Simulation summary

1. Co3Ni2Si10 (C2/m), (001) surface, 8.1 Å film: GGA-PBE density of states within about 0.2 eV of the Fermi level 0.555 states/eV per atom
2. rhombohedral AlMg (#166): revPBE density of states within about 0.2 eV of the Fermi level 0.416 states/eV per atom, mean Fermi velocity 11.78 10⁵ m/s
3. TiCrN2 (P4/mmm), (110) surface, 6.2 Å film: GGA-PBE density of states within about 0.2 eV of the Fermi level 0.325 states/eV per atom, spin polarisation near the Fermi level 24.57 %, largest spin moment on one atom 3.075 μB
4. L12 Fe3Pt (Pm-3m): LDA (VWN) density of states within about 0.2 eV of the Fermi level 1.215 states/eV per atom, mean Fermi velocity 3.040 10⁵ m/s, spin polarisation near the Fermi level -44.46 %, largest spin moment on one atom 2.650 μB [expt.: ordered moment = 2.7 μB (ordered fcc, for Fe)]
5. monoclinic CIY (#12): LDA density of states within about 0.2 eV of the Fermi level 0.272 states/eV per atom
6. tetragonal GaBi (gallium bismuthide) (#129), (1 0 0)-oriented surface, 9.3 Å film: MS2 density of states within about 0.2 eV of the Fermi level 0.410 states/eV per atom
7. orthorhombic CoB (cobalt monoboride) (#62): GGA-PBEsol (remark: doubtful) density of states within about 0.2 eV of the Fermi level 0.179 states/eV per atom
8. orthorhombic Co$_3$Mn (#47), (1 1 0)-oriented surface, 6.1 Å film: vdW-DF density of states within about 0.2 eV of the Fermi level 1.226 states/eV per atom, spin polarisation near the Fermi level -36.14 %, largest spin moment on one atom 3.784 μB
9. osbornite (titanium nitride), (1 1 0)-oriented surface, 4.5 Å film: vdW-DF density of states within about 0.2 eV of the Fermi level 0.541 states/eV per atom
10. orthorhombic NiPtSi$_2$ (#31), (1 0 0)-oriented surface, 7.0 Å film: GGA-PBE density of states within about 0.2 eV of the Fermi level 0.408 states/eV per atom
11. HfWO4, (010) film, about 10 Å thick ({110} on the underlying tetragonal axes), with S for the outermost O: r²SCAN density of states within about 0.2 eV of the Fermi level 0.561 states/eV per atom
12. Janus PtSSe, two-dimensional structure, 3 layers: r²SCAN+rVV10 (remark: doubtful) density of states within about 0.2 eV of the Fermi level 0.123 states/eV per atom
13. ThCr2Si2-type As$_2$BaPd$_2$, (1 0 0)-oriented surface, 9.0 Å film: r²SCAN density of states within about 0.2 eV of the Fermi level 0.425 states/eV per atom
14. fcc copper, (1 1 1)-oriented surface, 12.6 Å film: PBE+D3 density of states within about 0.2 eV of the Fermi level 0.313 states/eV per atom
15. L11 PtCu (R-3m), (11-20) surface, 8.2 Å film: GGA-PBE (remark: doubtful: the k-mesh, or the interpolation on it, may be too coarse) density of states within about 0.2 eV of the Fermi level 0.849 states/eV per atom
16. rhombohedral AuCu$_3$ (#166): GGA-PBE density of states within about 0.2 eV of the Fermi level 0.290 states/eV per atom, mean Fermi velocity 11.07 10⁵ m/s